{"formula": "HfTiGe", "sg": "P4/nmm, tetragonal", "case": "neutral O in an interstitial position (O_i), 24 atoms per supercell", "xc": "r2SCAN-L", "mean density of states in a window of roughly ±0.4 eV centred on EF [states/eV per atom]": 0.659}
{"formula": "(1 0 0)-oriented Ag7Cu2 surface", "sg": "C2/m, monoclinic", "case": "17.3 Å thick film", "xc": "PBEsol", "work function φ [eV]": 4.35}
{"formula": "Tl2CdSe2", "sg": "Pbam, orthorhombic", "xc": "r2SCAN", "volume per atom [Å³ per atom]": 30.8}
{"formula": "Mn2ZnGa", "sg": "P4/mmm", "case": "neutral Ga-on-Mn antisite, 32-atom cell, from the pure elements", "xc": "r2SCAN", "defect formation enthalpy ΔHf [eV]": 0.44}
{"formula": "Rb2Cu2HfTe4", "sg": "C2/m, monoclinic", "xc": "r2SCAN", "unit-cell parameter a [Å]": 15.70, "cell parameter along the b axis [Å]": 4.218, "c-axis lattice parameter [Å]": 8.585, "conventional unit cell angle β [°]": 109.1}
{"formula": "(1 0 0)-oriented MgAg2Cu surface", "sg": "I4/mmm, tetragonal", "case": "8.0 Å thick film", "xc": "r2SCAN", "average nearest-neighbor distance ⟨dNN⟩ [Å]": 2.738, "film thickness (nucleus to nucleus) [Å]": 6.193, "minimum nearest-neighbour distance [Å]": 2.696}
{"formula": "2H-TaS2", "sg": "P63/mmc", "xc": "HSE03", "mean density of states in a window of roughly ±0.4 eV centred on EF [states/eV per atom]": 0.563}
{"formula": "La2Pt4Al3Sn", "sg": "P-4m2", "case": "Zn substituting for Al (4-fold site), 6.67% Zn", "xc": "r2SCAN", "mean density of states in a window of roughly ±0.4 eV centred on EF [states/eV per atom]": 0.550}
{"formula": "Ca3SnF2", "sg": "Cmcm, orthorhombic", "case": "neutral F monovacancy (VF), 24-atom host supercell, chemical potentials taken from the elemental phases", "xc": "r2SCAN", "defect formation enthalpy ΔHf [eV]": 6.71}
{"formula": "(11-20)-oriented InAsF6 surface", "sg": "R-3, rhombohedral", "case": "11.4 Å thick film", "xc": "r2SCAN", "average nearest-neighbor distance ⟨dNN⟩ [Å]": 1.880, "film thickness (nucleus to nucleus) [Å]": 10.04, "minimum nearest-neighbour distance [Å]": 1.723}
{"formula": "AgCu4Zn8", "sg": "C2/m, monoclinic", "xc": "HSE06", "mean density of states in a window of roughly ±0.4 eV centred on EF [states/eV per atom]": 0.170}
{"formula": "(10-11)-oriented Li2CaAg2P2 surface", "sg": "R-3m, rhombohedral", "case": "10.9 Å thick film", "xc": "HSE06", "ionization energy [eV]": 3.79}
{"formula": "CsRbPdH4", "sg": "P-4n2", "xc": "SCAN", "remark": "doubtful", "hole eff. mass (directional harmonic avg.) [m_e]": 9.174}
{"formula": "Mg5MnPt6", "sg": "Immm, orthorhombic", "xc": "PBEsol+DMFT", "maximum dynamically screened moment of a d shell in the paramagnetic state [μ_B]": 3.962, "maximum equal-time d-shell moment [μ_B]": 4.053}
{"formula": "(1 0 0)-oriented MoNi5 surface", "sg": "Cmmm, orthorhombic", "case": "5.3 Å thick film", "xc": "HSE06", "work function φ [eV]": 4.68}
{"formula": "PdN2O6", "case": "neutral N monovacancy (VN) in a sheet, 36 atoms per supercell", "xc": "SCAN", "calculated largest Eg near the Fermi energy [eV]": 1.494, "calculated HOMO-LUMO energy gap ΔEHL [eV]": 1.494}